Calculated properties

Compound & Space group & System & Method & Remark & Surface energy [J/m²] \\
\hline
ZnAl$_{16}$Sn$_{7}$O$_{32}$ & #6 & (001) slab & DFT (r2SCAN) & - & 1.01 \\
Zn3B2N4 & R-3m & (0001) surface & DFT (r2SCAN) & - & 0.13 \\
Ag$_{15}$Mg$_{8}$InGe$_{8}$Se$_{32}$ & #3 & (11-1) slab & DFT (r2SCAN) & may be polar & 0.36 \\
costibite CoSbS & Pmn21 & (110) surface, no spin & DFT (r2SCAN) & - & 0.76 \\